Calculated properties

With HSE06, we obtain for monoclinic C7H4N4O3Zn [P2_1/c] a computed band gap of 4.57 eV.
With r²SCAN, we obtain for hexagonal ZnCuMg14 [P-6m2] a σ_abs/V for a small spherical nanoparticle in water at λ = 400–700 nm of 4.9 μm²/μm³ and a σ_abs/V for a small spherical nanoparticle in water at λ = 700–1350 nm of 1.3 μm²/μm³.